{"compound": "tetragonal GaBa₅", "space_group": "P4/mmm", "method": "PBEsol", "remark": "without LO-TO splitting", "highest phonon wavenumber at q = 0 (without LO–TO splitting) [cm^-1]": 99}
{"compound": "tetragonal SnAuAg", "space_group": "I4mm", "method": "r2SCAN", "enthalpy of formation [eV atom⁻¹]": -0.01}